First-principles data

beta-Pt2Si (-4.5% biaxial strain parallel to (0001)) was studied in r2SCAN+SOC, where its DOS near EF (about ±0.2 eV) equals 0.190 states/eV per atom, its energy difference ΔE with respect to the unstrained lattice equals 46.03 meV per atom and its ⟨σ∥⟩ (tension positive) equals -11.37 GPa. Within WC, SiTi in #119 is found to have a DOS near EF (about ±0.2 eV) of 0.410 states/eV per atom and a Fermi-surface average of vF of 4.010 10⁵ m/s. ordered InP0.25As0.25Sb0.5 in #160 ((0001)-plane biaxial strain: +2%, cell clamped out of plane) was studied in DFT (PBEsol) (remark: doubtful), where its DOS near EF (about ±0.2 eV) equals 0.052 states/eV per atom. Within DFT (r2SCAN), FeMn in #221 is found to have a DOS near EF (about ±0.2 eV) of 0.879 states/eV per atom, a Fermi-surface average of vF of 2.938 10⁵ m/s, a spin polarization near the Fermi level of 91.32 % and a largest on-site spin moment of 3.298 μB. Within revPBE, Pt2Sn3 in #194 is found to have a DOS near EF (about ±0.2 eV) of 0.323 states/eV per atom. Within DFT (PBEsol), Ta6AgAl in Pm-3 (-0.75% biaxial strain in the (001) plane) is found to have a DOS near EF (about ±0.2 eV) of 1.345 states/eV per atom. Within DFT (PBE), V3C2F in P-4m2 (+2.4% biaxial strain in the (001) plane) is found to have a DOS near EF (about ±0.2 eV) of 0.871 states/eV per atom, a spin polarization near the Fermi level of 36.20 %, a largest on-site spin moment of 0.767 μB and a ⟨σ∥⟩ (tension positive) of 6.873 GPa. Ta2WN3 in P-62m was studied in revPBE, where its DOS near EF (about ±0.2 eV) equals 0.505 states/eV per atom.